Simulation summary

Compound  Case  Theory  Remark  Reaction energy (electronic) [eV]  Reaction free energy at 200 °C with each gas at 1 bar [eV]  Reaction free energy at 300 °C with each gas at 1 bar [eV]  Reaction free energy at 400 °C with each gas at 1 bar [eV]
reaction Ru(acac)3(g) + BH3(g) → Ru(s) + BH2OC(CH3)(CHC(CH3)(O))(g) + 1/5 CHCCHCO(g) + 2.433 CH3CHCH2(g) + 19/10 CO2(g)  acac: acetylacetonate  RPBE//rev-vdW-DF2  this method missed its lab check, putting depositions too far uphill  -2.34  -5.26  -5.84  -6.41